Calculated properties

a (111)-oriented fluorite-type PtAl$_2$ surface (10.2 Å film) was studied in PBE, where its work function Φ equals 4.19 eV.

Within PBE, the (100) surface of NbP (I41md) (5.0 Å film) is found to have a work function Φ of 4.47 eV.